First-principles data

- aqueous oxidation of the Si-B bond of Si(OH)3-BH3⁻ (a cluster model of boron-doped silicon) by H2O2, oxidation in a single elementary step, 1 molar etchant, 3 more waters included explicitly: ωB97M-V/SMD//B3LYP-D4 (remark: this method missed its lab check) electronic energy of the reactant complex relative to the separated reactants -42.9 kJ/mol, electronic energy of the product complex relative to the separated reactants -545.2 kJ/mol